Simulation summary

r²SCAN gives the complex formed by B incorporated on the Si sublattice and Cl incorporated on the C sublattice (BSi–ClC) in 4H-silicon carbide (space group P6$_3$mc) (4H structure, charge state 0, defect point group C1) an average distance between the defect B atom and 3 neighboring C atoms of 1.647 Å and a total magnetic moment (spin contribution) of 0 μB.